DFT results

Q: What does PBEsol give for UPtSb in P63/mmc?
A: The magnetic moment per atom is 0.7 μ_B/atom.

Task: estimate the PBEsol result for Co2BiSbO8 in Immm.
Answer: ΔE_f -1.0 eV atom⁻¹

Task: estimate the HISS result for HgScAu in Cmcm.
Answer: volume 20 Å³/atom

Q: What does TPSSh give for MgCd5S3Te3 in P3m1 (fixed MgZn5S3Te3 cell)?
A: The computed lowest direct band-gap energy E_dir is 0.912 eV.

Task: estimate the HSEsol result for ZnPtAg3 in Cm.
Answer: D(E) averaged from about 0.4 eV below to about 0.4 eV above E_F 0.258 states/eV per atom

Q: What does r2SCAN give for TaPd2In in P4/mmm?
A: The D(E) averaged from about 0.2 eV below to about 0.2 eV above E_F is 0.687 states/eV per atom and the ⟨v_F⟩ is 3.697 10⁵ m/s.

Task: estimate the PBEsol result for Cu7Sn3 in C2/m.
Answer: volume 15 Å³/atom

Task: estimate the r2SCAN result for WPd7 in I4/mmm (P = 3 GPa).
Answer: D(E) averaged from about 0.2 eV below to about 0.2 eV above E_F 0.686 states/eV per atom

Q: What does PBEsol give for Cd3SnTe4 in Pm-3m (+1.5% shear deformation between [110] and [001])?
A: The computed band gap is 0.0 eV.

Q: What does LDA give for C7H6N4Se in P-1 (remark: doubtful: it includes the strain energy of another functional's geometry)?
A: The ΔE_f is 0.1 eV atom⁻¹.

Task: estimate the HSE03 result for TaPt3Se8 in C2/m (uniaxial strain ε = -1.6% along [001]).
Answer: computed band gap 0.0 eV

Q: What does HSE06 give for LiPtSn in F-43m?
A: The ΔE_f is -0.6 eV atom⁻¹.